Q: What does transition-state theory on rev-vdW-DF2//r²SCAN+rVV10 (no better than guessing on published processes) give for the initial uptake of bis(ethylcyclopentadienyl)ruthenium with no inhibitor on bare Ru(0001) relative to amorphous Al<sub>2</sub>O<sub>3</sub> carrying F at 7.2 nm⁻² (P<sub>prec</sub> = 10 Pa) (remark: this method missed its lab check on sticking probabilities; first steps on ideal surfaces, not a film's selectivity; one patch of a glass that a learned potential made; the limits are for a further step that takes 1 s or no time; the slab has a lower form; this approach missed its lab check on selectivity; uptake on Ru(0001) may be too high; uptake on fluorinated Al2O3 may be too low)?
A: The log10(r_Ru(0001) / r<sub>F</sub>-Al<sub>2</sub>O<sub>3</sub>), lower limit, at 150 °C is 35.0, the log10(r_Ru(0001) / r<sub>F</sub>-Al<sub>2</sub>O<sub>3</sub>), lower limit, at 250 °C is 29.3, the log10(r_Ru(0001) / r<sub>F</sub>-Al<sub>2</sub>O<sub>3</sub>), lower limit, at 350 °C is 25.3, the upper-bound log10 uptake-rate ratio, Ru(0001) to fluorinated Al<sub>2</sub>O<sub>3</sub>, at 150 °C is 43.6, the upper-bound log10 uptake-rate ratio, Ru(0001) to fluorinated Al<sub>2</sub>O<sub>3</sub>, at 250 °C is 38.7 and the upper-bound log10 uptake-rate ratio, Ru(0001) to fluorinated Al<sub>2</sub>O<sub>3</sub>, at 350 °C is 35.3.